HSE06 on r2SCAN geometries gives an In atom (with a share of the trapped electrons; neighbours O at 2.18, 2.32 and 2.46 Å; nearest metal Zn at 3.08 Å; 2.35 Å from the defect) at an O vacancy holding two H (charge 0; as one H on metal and a hydroxyl; the missing O was bonded to 3 In; nearest metals In at 2.0 Å, In at 2.1 Å, In at 2.3 Å, Zn at 3.0 Å and Zn at 3.2 Å) in amorphous InGaZnO4 (remark: such values missed their lab check, which had only other elements; a learned potential made the glass; it may ionize in a larger cell; includes a lasting rearrangement of the glass) an indium-115 quadrupolar coupling C_Q of -312 MHz and an asymmetry parameter of the nuclear quadrupole interaction of 0.45.